| Compound | Symmetry | Case | Method | Density of states within about 0.4 eV of the Fermi energy [states/eV per atom] |
|---|---|---|---|---|
| Ba3RuN3 | P63/m | neutral interstitial nitrogen (N_i), 28-atom simulation cell | HSEsol | 0.538 |